Calculated properties

Crystal & Space group & Method & Result \\
\hline
LaN$_2$ & C2/c, No. 15 & r2SCAN & theoretical density 6.31 g/cm³; energy relative to the most stable decomposition products -21 meV/atom; atomization energy per atom 5.55 eV/atom; density of states at the Fermi energy 0.50 per eV per atom \\
ZrNiBi & F$\bar{4}$3m, No. 216 & r2SCAN+rVV10 & ΔE$_f$ -0.4 eV/atom \\